Computed values

atomic Br adsorbed on fluorinated α-Al2O3(0001), with 15.3 bridging F per nm² (adsorbate loading of 0.73 per nm²) was studied in r2SCAN+rVV10 (remark: not checked against measurements), where its E_ads (negative for stable adsorption) equals -0.16 eV and its adsorption energy with respect to 1/2 Br2(g) equals 1.01 eV. Within LC-ωPBE-D3(BJ)/SMD//B3LYP-D4, the aqueous cleavage of the Si-O bond of Si(OPO(OH)2)(OSiH3)2-OSiH3 (a cluster model of SiO2) by HF2⁻ (with 3 extra explicit water molecules and 1 M etchant, via an associative route) (remark: this method missed its lab check) is found to have a Gibbs free energy of the reactant complex relative to the separated reactants at 25 °C of -13.8 kJ mol⁻¹, a relative Gibbs energy of TS1 (Si-F bond forming and H transfer, 25 °C, separated reactants taken as zero) of 18.3 kJ mol⁻¹, a free energy of intermediate 1 (adduct) at 25 °C with respect to the separated reactants of 9.3 kJ mol⁻¹, a G(TS2, 2 H transfers) − G(separated reactants) at 25 °C of 10.8 kJ mol⁻¹, a G(INT2, adduct) − G(separated reactants) at 25 °C of 9.5 kJ mol⁻¹ and a G_rel of the 3rd TS (Si-O bond-breaking step, T = 25 °C, zero at isolated reactants) of 14.6 kJ mol⁻¹. A Zn atom (neighbours O at 1.89, 1.92, 2.10, 2.23 and 2.31 Å; nearest metal Ga at 2.78 Å; 6.88 Å from the defect) at an O vacancy holding one H (charge 0; as H on metal; the missing O was bonded to 2 Ga and 1 Zn; nearest metals Zn at 1.6 Å, Ga at 1.8 Å, Zn at 3.0 Å, Ga at 3.0 Å and Zn at 3.4 Å) in amorphous Ga-Zn oxide (Ga:Zn = 1:2) was studied in HSE06 on r2SCAN geometries (remark: not checked against measurements; a learned potential made the glass; the isotropic part lacks core polarization; this form is never the stable one in HSE06), where its ⁶⁷Zn isotropic hyperfine parameter A_iso equals -6.5 MHz, its ⁶⁷Zn HFC tensor principal value of least magnitude equals -6.3 MHz, its intermediate-magnitude principal value of the ⁶⁷Zn hyperfine tensor equals -6.6 MHz and its ⁶⁷Zn HFC tensor principal value of greatest magnitude equals -6.7 MHz. dissociation of adsorbed SiH2F into SiH2* and F* on Si-terminated CoSi2(111) was studied in harmonic transition-state theory on RPBE//rev-vdW-DF2, where its log10 of the rate constant of the forward reaction in s⁻¹ at 200 °C equals 7.6, its log10 of the rate constant of the forward reaction in s⁻¹ at 300 °C equals 8.4, its log10 of the rate constant of the forward reaction in s⁻¹ at 400 °C equals 9.0 and its log10 of the reverse reaction rate per site in s⁻¹ at unit coverages and 300 °C equals 9.5. Within PBE0-D3(BJ)/SMD//B3LYP-D4, the aqueous cleavage of the Si-O bond of SiF2-O in the ring SiF2O(SiH2O)3 (a cluster model of SiO2) by HF (with 3 extra explicit water molecules and 1 M etchant, via an associative route) (remark: this method missed its lab check) is found to have an activation free energy at 25 °C (largest rise from the reactants or any earlier minimum) of 54.0 kJ mol⁻¹ and a log10 of the pseudo-first-order Eyring rate constant per bond in s⁻¹ at 25 °C and 1 mol/L etchant of 3.3. Within DFT (r2SCAN), a substitutional scandium dopant (Sc_Si) in diamond cubic Si (M_tot = 1 μ_B at q = 0, M_tot = 0 μ_B at q = -1) (remark: from an extrapolated curve; such values missed their lab check) is found to have a structural relaxation energy of the q = 0 state from the atomic positions of the q = -1 state of 0.18 eV and a Huang-Rhys parameter for charge state 0, from the relaxed geometry of charge state -1 of 16. Within r2SCAN+rVV10, the reaction Al* + 3 F* + 3 SiCl4(g) → Al vacancy + AlCl3(g) + 3 SiFCl3(g) at a top Al atom (originally bonded to 5 F) on α-AlF3(11-20) (1.39 nm² surface cell) (remark: this method missed its lab check on which materials etch) is found to have an overall energy of reaction per atom etched of 3.32 eV. Within transition-state theory on optB88-vdW//r2SCAN+rVV10, aniline adsorbed on α-cristobalite SiO2(101) with 4.9 OCH3 per nm² (1.63 nm² cell) (remark: not checked against measurements) is found to have an Arrhenius activation energy of molecular desorption at 250 °C of 0.63 eV, a log10(k_des/s⁻¹) for molecular desorption at 150 °C of 9.4, a log10(k_des/s⁻¹) for molecular desorption at 250 °C of 10.9, a log10(k_des/s⁻¹) for molecular desorption at 350 °C of 11.8 and a log10(k_des/s⁻¹) for molecular desorption at 450 °C of 12.5.